Computed values

With RPBE on r²SCAN geometries, we obtain for Cr in solid solution in divanadium nitride (V2N) (space group P-31m) (Δμi ≤ 0 and vacancy E_f ≥ 0 as the only bounds on the rich limits, no limits from other compounds) (remark: not checked against measurements) an equilibrium activation energy for diffusion by the interstitial mechanism, relative to its most stable site (V-rich limit) of 4.65 eV and an equilibrium activation energy for diffusion by the interstitial mechanism, relative to its most stable site (N-rich limit) of 5.92 eV.
With PW6B95-D3(BJ)//ωB97X-D3(BJ), we obtain for the gas-phase protolysis MoH2(EtCp)2 + CH3OH → MoH(CH3O)(EtCp)2 + H2 (remark: the same calculation in ωB97M-V missed its lab check on activation energies) a 298 K activation enthalpy for the singlet channel measured from the separated-reactant asymptote of 211.6 kJ/mol.
With r²SCAN on HSE06 geometries, we obtain for the F_O-In_Hf complex in monoclinic hafnia (space group P2_1/c) (charge +1, spin 1/2, on the O site with 3 Hf at a mean 2.08 Å, about C1 symmetry, nucleus: O with 2 Hf at 2.14 to 2.26 Å and 1 In at 2.20 Å, with the most spin) a ¹⁷O quadrupolar coupling constant CQ of -11.3 MHz and an atomic spin population (Voronoi partitioning) of 0.695 electrons.
Calculations on an extra Ni atom in porous OSG (SiCOH) with CH3:Si = 2:3 (Fermi level in the centre of the gap) with r²SCAN+rVV10 on r²SCAN geometries (remark: not checked against measurements; the glass is a bond-switching model; a higher charge may be more stable) yield a most stable charge state of 1 e.